[MACE-MPA-0 (machine-learned potential)] Y4Te3Se4 in C2/m: volume = 30.4 Å³ per atom
[DFT (PBEsol)] Zr2BS in P63/mmc: density of states within about 0.2 eV of the Fermi level = 0.453 states/eV per atom
[DFT (LDA)] NiSc2S4 in C2/m (remark: not the ground state): net magnetic moment = 0.00 μB per atom
[WC] FeNi5 in P-6m2: density of states within about 0.2 eV of the Fermi level = 1.461 states/eV per atom, spin polarisation near the Fermi level = -73.28 %, largest spin moment on one atom = 2.416 μB
[HISS] Ge3Si2C in P3m1, biaxially strained by -1% in the (10-10) plane: volume = 17.5 Å³ per atom
[hybrid DFT (HSE06)] NbCuZn2 in P4/mmm (remark: without LO-TO splitting): highest zone-center phonon frequency = 222 cm⁻¹
[HISS+SOC] MgIr2Sn2 in P-3m1, +0.75% biaxial strain in the (11-20) plane: density of states within about 0.2 eV of the Fermi level = 0.322 states/eV per atom, energy relative to the unstrained cell = 1.906 meV/atom, mean in-plane stress, positive in tension = 2.136 GPa
[DFT (PBEsol)] CdSiF6 in Fm-3m: lowest optical phonon at the zone centre (negative if imaginary) = -60.01 cm⁻¹, mean electronic relative permittivity = 2.007, long-wavelength refractive index (mean over directions) = 1.417, birefringence (extraordinary less ordinary index) = 0.000
[HSE12s] CuPt-ordered Ga0.5Al0.5As, biaxially strained by +1.5% in the (0001) plane: calculated smallest direct gap = 1.496 eV
[PET-OMAD-S (machine-learned potential)] Rb2LuGaBr5Cl in P1: highest zone-centre vibration of the computed cell = 213.3 cm⁻¹
[MACE-MPA-0 (machine-learned potential)] Y2Cu3Zn in Cm: volume = 18.7 Å³ per atom
[DFT (r2SCAN)] CdIn2SeTe3 in P1: mean electron effective mass = 0.14 electron masses
[hybrid DFT (HSE06)] BaSrScNbO6 in Cm, +1% biaxial strain in the (001) plane: calculated band gap = 4.30 eV
[HSE12] Sr2Ir2AlSi in P4mm, biaxially strained by -1.5% in the (001) plane: volume = 24.0 Å³ per atom
[SevenNet-l3i5 (machine-learned potential)] InGa2Ge in Pmmm (remark: without LO-TO splitting): highest zone-center phonon frequency = 120 cm⁻¹
[hybrid DFT (HSE06)] La2IrAg in P4/mmm (remark: without LO-TO splitting): highest zone-center phonon frequency = 151 cm⁻¹